Calculated properties

crystal  space group  theory  formation enthalpy [eV/atom]
IrAg  R-3m, No. 166  r²SCAN  0.2
Zr6SnSi2  I4/mcm, No. 140  r²SCAN  -0.7
BaB2C4  Cmcm, No. 63  r2SCAN+rVV10  -0.3
Cu3GaO6  R-3m, No. 166  r²SCAN  -0.8
Ta6Ni7Sn7  R3, No. 146  r²SCAN  -0.2
MnFe6  P-6m2, No. 187  r²SCAN  0.1
Mn4AsPo3  P-6m2, No. 187  r²SCAN  -0.2
NiCo2O4  Imma  r2SCAN+U  -1.2
LaGa3O3  P2_1/m, No. 11  r²SCAN  -2.0
Co3Ni7  C2/m, No. 12  r²SCAN  0.0
Sc3N  R-3m  r²SCAN  -1.1
BaZn2S3  Pbcn, No. 60  r²SCAN  -1.4